Relaxed structures from a DFT study of one impact of a neutral 25 eV Kr atom on Si(100)-(2×1), with one Cl on each dimer atom; incident along the normal, aimed at a point 0.1 Å from the highest Si atom, on a line that passes 0.75 Å from Cl 1.9 Å above the top and 0.10 Å from Si at the top

They can include metastable forms, forms that only their symmetry keeps from distorting, and reference structures, such as a clean host or a free molecule. Many lattices were held, and may come from another functional. Learned potentials proposed many of the starting structures, and made any amorphous part.

A slab after an impact (16 Cl, 32 H and 144 Si atoms), relaxed in r2SCAN with the first 64 atoms held:
192
Lattice="10.8715 10.8715 0 -10.8715 10.8715 0 0 0 27.6" pbc="T T F"
H 0.805 0.805 2.004
H 1.913 1.913 2.004
H -1.914 3.522 2
H 3.523 3.523 2.004
H -0.804 4.632 2
H 4.63 4.63 2.004
H -4.63 6.241 2.004
H 0.804 6.24 2
H 6.241 6.241 2.004
H -3.523 7.348 2.004
H 1.914 7.35 2
H 7.348 7.348 2.004
H -7.35 8.958 2
H -1.913 8.959 2.004
H 3.522 8.958 2
H 8.959 8.959 2.004
H -6.24 10.068 2
H -0.805 10.066 2.004
H 4.632 10.068 2
H 10.066 10.066 2.004
H -4.632 11.675 2
H 0.805 11.677 2.004
H 6.24 11.675 2
H -3.522 12.786 2
H 1.913 12.784 2.004
H 7.35 12.786 2
H -1.914 14.393 2
H 3.523 14.395 2.004
H -0.804 15.503 2
H 4.63 15.502 2.004
H 0.804 17.111 2
H 1.914 18.221 2
Si 0 0 2.927
Si -2.718 2.718 2.927
Si 2.718 2.718 2.927
Si -5.436 5.436 2.927
Si 0 5.436 2.927
Si 5.436 5.436 2.927
Si -8.154 8.154 2.927
Si -2.718 8.154 2.927
Si 2.718 8.154 2.927
Si 8.154 8.154 2.927
Si -5.436 10.872 2.927
Si 0 10.872 2.927
Si 5.436 10.872 2.927
Si -2.718 13.589 2.927
Si 2.718 13.589 2.927
Si 0 16.307 2.927
Si -1.359 1.359 4.286
Si -4.077 4.077 4.286
Si 1.359 4.077 4.286
Si -6.795 6.795 4.286
Si -1.359 6.795 4.286
Si 4.077 6.795 4.286
Si -9.513 9.513 4.286
Si -4.077 9.513 4.286
Si 1.359 9.513 4.286
Si 6.795 9.513 4.286
Si -6.795 12.231 4.286
Si -1.359 12.231 4.286
Si 4.077 12.231 4.286
Si -4.077 14.948 4.286
Si 1.359 14.948 4.286
Si -1.359 17.666 4.286
Si 0.062 8.05 5.547
Si -2.732 5.459 5.635
Si 2.789 10.839 5.572
Si -8.169 10.886 5.628
Si -5.439 13.595 5.629
Si 5.418 13.605 5.633
Si -2.724 16.31 5.632
Si -0.013 19.042 5.627
Si -0.013 2.733 5.658
Si 2.729 5.423 5.654
Si 5.442 8.149 5.653
Si -5.449 8.173 5.661
Si -2.699 10.867 5.666
Si 8.14 10.886 5.658
Si -0.007 13.573 5.682
Si 2.701 16.323 5.66
Si -1.283 9.339 6.859
Si 1.506 12.201 6.913
Si 1.36 1.36 7.001
Si -1.394 4.113 6.998
Si -4.065 6.822 7.015
Si 1.356 6.783 7.005
Si 4.08 9.529 7.001
Si 9.514 9.513 7
Si -6.826 9.554 7.003
Si -4.105 12.28 7.031
Si 6.762 12.268 6.999
Si -6.785 14.937 7.01
Si -1.403 14.981 7.042
Si 4.075 14.958 7.008
Si -4.069 17.661 7.009
Si 1.327 17.707 7.001
Si 0.456 10.432 8.035
Si 2.663 8.212 8.347
Si 2.717 2.717 8.364
Si -2.769 2.773 8.357
Si -5.423 5.445 8.359
Si -0.053 5.479 8.362
Si 5.35 5.522 8.362
Si -8.204 8.214 8.361
Si -2.67 8.175 8.376
Si 8.156 8.158 8.361
Si -10.868 10.869 8.357
Si -5.501 10.95 8.368
Si 5.396 10.926 8.361
Cl -1.225 11.747 8.381
Si 2.734 13.574 8.378
Si -3.019 13.903 8.419
Si -0.066 16.385 8.365
Si -1.385 1.388 9.625
Si 1.333 4.106 9.632
Si -6.803 6.839 9.624
Si 6.769 9.541 9.631
Si -4.078 9.602 9.624
Si 1.324 14.995 9.609
Si 4.006 6.869 9.668
Si -4.103 4.111 9.799
Si -1.373 6.821 9.815
Si -9.54 9.545 9.805
Si 4.061 12.249 9.818
Si -6.827 12.28 9.826
Si -1.403 17.704 9.821
Si 1.385 9.486 9.907
Si -4.284 15.155 9.907
Si -1.861 12.779 10.116
Si -0.035 2.756 10.943
Si -5.44 8.214 10.936
Si 8.12 10.909 10.943
Si 2.694 16.349 10.938
Si 2.625 5.512 10.968
Si 5.371 8.243 10.968
Si -2.901 10.972 11.128
Si -0.02 13.764 11.07
Si -2.749 5.471 11.193
Si -0.043 8.161 11.249
Si -8.194 10.917 11.2
Si 2.722 10.908 11.245
Si 5.412 13.625 11.192
Si -0.041 19.07 11.198
Si -5.55 13.675 11.276
Si -2.796 16.418 11.264
Si 1.253 1.48 12.44
Si -1.319 4.056 12.432
Si -4.169 6.914 12.429
Si -6.758 9.486 12.422
Si 9.397 9.621 12.439
Si 6.823 12.193 12.433
Si 1.239 12.338 12.447
Si 3.973 15.049 12.424
Si 1.386 17.632 12.42
Si 3.915 4.267 12.473
Si 1.467 6.836 12.517
Si 6.616 6.951 12.475
Si 4.048 9.404 12.513
Si -1.473 9.652 12.451
Si -4.17 12.257 12.621
Si -1.371 15.005 12.563
Si -0.543 0.547 13.633
Si -2.251 2.257 13.628
Si 2.143 3.29 13.65
Si 0.457 5.02 13.636
Si -5.973 5.98 13.619
Si 7.588 8.729 13.65
Si 5.859 10.416 13.637
Si 2.173 14.143 13.65
Si 3.187 18.554 13.613
Si 4.76 6.115 13.684
Si -3.272 8.715 13.663
Si -5.03 10.391 13.742
Si -0.557 11.436 13.67
Si -2.276 13.15 13.732
Si 0.482 15.879 13.71
Si 3.064 7.813 13.978
Cl -8.183 8.181 15.549
Cl -5.426 16.297 15.526
Cl -0.051 0.056 15.574
Cl -2.745 2.747 15.568
Cl 2.644 2.772 15.582
Cl -5.482 5.5 15.562
Cl -0.052 5.479 15.583
Cl -2.746 8.203 15.586
Cl 8.107 8.234 15.584
Cl -0.017 10.913 15.584
Cl 5.395 10.925 15.584
Cl 2.682 13.634 15.579
Cl -5.561 10.741 15.699
Cl -2.669 13.607 15.7
Cl 0.106 16.408 15.662

A slab after an impact (16 Cl, 32 H and 144 Si atoms), relaxed in PBEsol with the first 64 atoms held:
192
Lattice="10.8715 10.8715 0 -10.8715 10.8715 0 0 0 27.6" pbc="T T F"
H 0.805 0.805 2.004
H 1.913 1.913 2.004
H -1.914 3.522 2
H 3.523 3.523 2.004
H -0.804 4.632 2
H 4.63 4.63 2.004
H -4.63 6.241 2.004
H 0.804 6.24 2
H 6.241 6.241 2.004
H -3.523 7.348 2.004
H 1.914 7.35 2
H 7.348 7.348 2.004
H -7.35 8.958 2
H -1.913 8.959 2.004
H 3.522 8.958 2
H 8.959 8.959 2.004
H -6.24 10.068 2
H -0.805 10.066 2.004
H 4.632 10.068 2
H 10.066 10.066 2.004
H -4.632 11.675 2
H 0.805 11.677 2.004
H 6.24 11.675 2
H -3.522 12.786 2
H 1.913 12.784 2.004
H 7.35 12.786 2
H -1.914 14.393 2
H 3.523 14.395 2.004
H -0.804 15.503 2
H 4.63 15.502 2.004
H 0.804 17.111 2
H 1.914 18.221 2
Si 0 0 2.927
Si -2.718 2.718 2.927
Si 2.718 2.718 2.927
Si -5.436 5.436 2.927
Si 0 5.436 2.927
Si 5.436 5.436 2.927
Si -8.154 8.154 2.927
Si -2.718 8.154 2.927
Si 2.718 8.154 2.927
Si 8.154 8.154 2.927
Si -5.436 10.872 2.927
Si 0 10.872 2.927
Si 5.436 10.872 2.927
Si -2.718 13.589 2.927
Si 2.718 13.589 2.927
Si 0 16.307 2.927
Si -1.359 1.359 4.286
Si -4.077 4.077 4.286
Si 1.359 4.077 4.286
Si -6.795 6.795 4.286
Si -1.359 6.795 4.286
Si 4.077 6.795 4.286
Si -9.513 9.513 4.286
Si -4.077 9.513 4.286
Si 1.359 9.513 4.286
Si 6.795 9.513 4.286
Si -6.795 12.231 4.286
Si -1.359 12.231 4.286
Si 4.077 12.231 4.286
Si -4.077 14.948 4.286
Si 1.359 14.948 4.286
Si -1.359 17.666 4.286
Si -0.016 2.731 5.647
Si -2.747 5.471 5.63
Si 0.064 8.066 5.568
Si -5.468 8.181 5.643
Si 2.765 10.84 5.596
Si -8.179 10.89 5.614
Si 8.142 10.89 5.647
Si -5.441 13.578 5.609
Si 5.406 13.62 5.627
Si -2.713 16.318 5.612
Si 2.694 16.341 5.641
Si -0.018 19.054 5.614
Si 2.775 5.398 5.68
Si 5.462 8.108 5.68
Si -2.687 10.862 5.653
Si -0.007 13.575 5.658
Si -1.282 9.393 6.87
Si 1.46 12.226 6.922
Si 1.352 1.356 6.991
Si -1.404 4.106 6.969
Si 1.397 6.774 6.99
Si -4.085 6.851 6.992
Si 4.085 9.496 6.989
Si 9.519 9.526 6.991
Si -6.847 9.553 6.978
Si -4.097 12.257 6.968
Si 6.77 12.28 6.969
Si -1.392 14.979 6.979
Si 4.058 14.988 6.986
Si 1.33 17.729 6.975
Si -6.694 14.92 7.071
Si -4.053 17.581 7.072
Si 0.35 10.542 8.091
Si -3.211 14.081 8.172
Si -2.767 2.772 8.343
Si -5.436 5.469 8.334
Si -0.059 5.481 8.302
Si -2.715 8.226 8.332
Si -5.497 10.927 8.304
Si 5.392 10.938 8.302
Si -8.133 13.564 8.332
Si 2.69 13.635 8.337
Si -0.05 16.385 8.298
Si -2.691 19.016 8.331
Si -0.002 0.007 8.374
Si 2.78 8.096 8.359
Si -8.217 8.227 8.358
Si -5.03 15.908 8.516
Cl -1.312 11.69 8.759
Si 1.309 4.066 9.545
Si 6.809 9.575 9.547
Si -1.392 1.403 9.647
Si -6.823 6.847 9.616
Si -4.106 9.636 9.623
Si 1.266 15.013 9.611
Si -1.437 6.814 9.698
Si 4.063 12.315 9.702
Si -4.11 4.119 9.752
Si 4.139 6.739 9.77
Si 1.488 9.39 9.829
Si -9.544 9.553 9.823
Si -6.846 12.197 9.767
Si -1.322 17.73 9.759
Si -2.484 13.386 10.31
Si -4.198 15.079 10.808
Si -0.028 2.785 10.948
Si 2.546 5.42 10.944
Si -5.457 8.229 10.918
Si 5.466 8.327 10.946
Si 8.095 10.913 10.946
Si 2.663 16.355 10.919
Si -0.265 13.913 11.006
Si -2.772 5.491 11.128
Si -0.15 8.19 11.075
Si 2.697 11.015 11.081
Si -3.069 11.18 11.068
Si 5.391 13.652 11.125
Si -8.191 10.909 11.211
Si -0.032 19.072 11.206
Si -5.754 13.461 11.441
Si -2.574 16.63 11.43
Si 2.851 8.03 11.801
Si -1.566 9.753 12.23
Si 1.128 12.426 12.222
Si 1.256 1.498 12.44
Si -1.37 4.079 12.397
Si 1.133 6.664 12.399
Si -4.177 6.91 12.381
Si -6.751 9.483 12.436
Si 9.388 9.634 12.437
Si 4.223 9.738 12.408
Si 6.804 12.256 12.397
Si 3.967 15.051 12.374
Si 1.389 17.628 12.432
Si 3.71 4.135 12.505
Si 6.765 7.175 12.505
Si -1.316 15.103 12.748
Si -4.261 12.218 12.809
Si -5.144 16.035 12.99
Si -0.552 11.424 13.494
Si 2.166 14.104 13.539
Si -0.556 0.572 13.585
Si -2.26 2.273 13.57
Si -5.975 5.976 13.578
Si -7.68 7.678 13.594
Si -3.24 8.717 13.554
Si -2.256 13.138 13.747
Si 2.011 3.262 13.802
Si 0.319 4.939 13.76
Si 7.626 8.879 13.802
Si -5.031 10.294 13.832
Si 5.945 10.567 13.762
Si 0.585 15.888 13.807
Cl -4.512 15.388 14.857
Cl 0.129 10.76 15.331
Cl -2.522 8.183 15.417
Cl 2.705 13.395 15.403
Cl -0.087 0.108 15.545
Cl -2.749 2.761 15.52
Cl -5.48 5.485 15.523
Cl 2.689 19.044 15.535
Cl 2.568 2.769 15.727
Cl -0.151 5.518 15.679
Cl 8.122 8.329 15.729
Cl 5.365 11.034 15.681
Cl -5.518 10.449 15.831
Cl -2.307 13.251 15.818
Cl 0.388 16.371 15.804

A slab after an impact (16 Cl, 32 H and 144 Si atoms), relaxed in RPBE with the first 64 atoms held:
192
Lattice="10.8715 10.8715 0 -10.8715 10.8715 0 0 0 27.6" pbc="T T F"
H 0.805 0.805 2.004
H 1.913 1.913 2.004
H -1.914 3.522 2
H 3.523 3.523 2.004
H -0.804 4.632 2
H 4.63 4.63 2.004
H -4.63 6.241 2.004
H 0.804 6.24 2
H 6.241 6.241 2.004
H -3.523 7.348 2.004
H 1.914 7.35 2
H 7.348 7.348 2.004
H -7.35 8.958 2
H -1.913 8.959 2.004
H 3.522 8.958 2
H 8.959 8.959 2.004
H -6.24 10.068 2
H -0.805 10.066 2.004
H 4.632 10.068 2
H 10.066 10.066 2.004
H -4.632 11.675 2
H 0.805 11.677 2.004
H 6.24 11.675 2
H -3.522 12.786 2
H 1.913 12.784 2.004
H 7.35 12.786 2
H -1.914 14.393 2
H 3.523 14.395 2.004
H -0.804 15.503 2
H 4.63 15.502 2.004
H 0.804 17.111 2
H 1.914 18.221 2
Si 0 0 2.927
Si -2.718 2.718 2.927
Si 2.718 2.718 2.927
Si -5.436 5.436 2.927
Si 0 5.436 2.927
Si 5.436 5.436 2.927
Si -8.154 8.154 2.927
Si -2.718 8.154 2.927
Si 2.718 8.154 2.927
Si 8.154 8.154 2.927
Si -5.436 10.872 2.927
Si 0 10.872 2.927
Si 5.436 10.872 2.927
Si -2.718 13.589 2.927
Si 2.718 13.589 2.927
Si 0 16.307 2.927
Si -1.359 1.359 4.286
Si -4.077 4.077 4.286
Si 1.359 4.077 4.286
Si -6.795 6.795 4.286
Si -1.359 6.795 4.286
Si 4.077 6.795 4.286
Si -9.513 9.513 4.286
Si -4.077 9.513 4.286
Si 1.359 9.513 4.286
Si 6.795 9.513 4.286
Si -6.795 12.231 4.286
Si -1.359 12.231 4.286
Si 4.077 12.231 4.286
Si -4.077 14.948 4.286
Si 1.359 14.948 4.286
Si -1.359 17.666 4.286
Si 0.084 8.051 5.625
Si 2.806 10.797 5.636
Si -5.454 13.57 5.614
Si -2.694 16.321 5.617
Si -0.024 2.741 5.682
Si 2.752 5.423 5.709
Si -2.749 5.469 5.662
Si 5.446 8.121 5.709
Si -5.47 8.188 5.685
Si -2.688 10.848 5.675
Si -8.185 10.898 5.654
Si 8.131 10.895 5.682
Si 0.019 13.559 5.683
Si 5.406 13.62 5.662
Si 2.686 16.341 5.686
Si -0.025 19.057 5.653
Si -1.293 9.359 6.946
Si -1.412 4.119 7.047
Si -4.118 12.24 6.999
Si 1.504 12.19 6.97
Si 6.755 12.284 7.048
Si -1.361 14.987 7.009
Si 1.337 1.368 7.055
Si -4.098 6.835 7.057
Si 1.421 6.789 7.136
Si 4.081 9.455 7.135
Si 9.507 9.536 7.054
Si -6.851 9.569 7.058
Si -6.745 14.892 7.065
Si 4.053 14.98 7.055
Si -4.021 17.616 7.062
Si 1.309 17.727 7.057
Si 0.425 10.461 8.164
Si -3.19 14.067 8.2
Si -4.876 15.748 8.257
Si 2.701 2.716 8.435
Si -5.455 5.469 8.442
Si -0.08 5.495 8.428
Si -2.727 8.2 8.442
Si 8.158 8.169 8.43
Si -5.524 10.979 8.426
Si 5.38 10.95 8.43
Si 2.696 13.613 8.443
Si -0.097 16.402 8.425
Si -0.031 0.033 8.457
Si -2.782 2.784 8.453
Si -8.238 8.245 8.455
Cl -1.272 11.903 8.463
Si 2.842 8.032 8.634
Si 1.236 4.04 9.699
Si -6.842 6.862 9.738
Si -4.129 9.633 9.725
Si 6.834 9.631 9.697
Si 1.272 15.024 9.717
Si -1.412 1.414 9.784
Si -4.129 4.133 9.904
Si -1.436 6.835 9.881
Si -9.581 9.584 9.93
Si -6.847 12.307 9.931
Si 4.042 12.308 9.883
Si -1.433 17.718 9.927
Si 1.442 9.428 10.009
Si -2.13 13.025 10.13
Si 4.047 6.824 10.52
Si -5.025 15.893 10.594
Si -0.08 2.773 11.126
Si -5.488 8.249 11.077
Si 8.101 10.95 11.122
Si 2.647 16.377 11.077
Si 2.386 5.323 11.225
Si 5.557 8.476 11.225
Si -2.999 11.101 11.197
Si -0.184 13.856 11.156
Si -2.785 5.501 11.325
Si -0.155 8.22 11.31
Si -8.229 10.964 11.344
Si 2.656 11.019 11.307
Si 5.376 13.658 11.323
Si -0.092 19.101 11.339
Si -2.87 16.544 11.445
Si -5.678 13.743 11.455
Si -1.557 9.754 12.52
Si 1.126 12.419 12.515
Si 1.222 1.523 12.647
Si -1.371 4.092 12.622
Si 1.13 6.742 12.648
Si -4.208 6.948 12.582
Si -6.805 9.526 12.585
Si 9.349 9.649 12.645
Si 4.138 9.738 12.643
Si 6.784 12.242 12.618
Si 3.932 15.08 12.582
Si 1.344 17.675 12.577
Si -1.457 15.087 12.723
Si 3.747 4.158 12.778
Si 6.72 7.115 12.781
Si 3.273 7.6 12.842
Si -4.246 12.332 12.767
Si 4.81 6.062 13.7
Si -0.569 0.568 13.818
Si -2.287 2.287 13.815
Si -6.004 6.008 13.803
Si -3.325 8.786 13.795
Si -0.614 11.484 13.805
Si 2.094 14.186 13.787
Si 3.146 18.591 13.801
Si -5.089 10.461 13.917
Si -2.345 13.213 13.904
Si 0.409 15.94 13.883
Si 2.002 3.288 14.035
Si 0.307 5.019 14.004
Si 7.586 8.866 14.034
Si 5.858 10.564 14.001
Cl -2.744 8.309 15.739
Cl 0.006 10.877 15.7
Cl 2.572 13.624 15.736
Cl -5.497 5.517 15.763
Cl 4.991 5.873 15.786
Cl 10.792 10.945 15.784
Cl 8.087 13.652 15.78
Cl 2.643 19.087 15.76
Cl -0.224 5.56 15.945
Cl -5.603 10.822 15.902
Cl 5.311 11.094 15.94
Cl -2.789 13.7 15.887
Cl 0.033 16.454 15.864
Cl 2.477 2.757 15.992
Cl 8.118 8.395 15.991
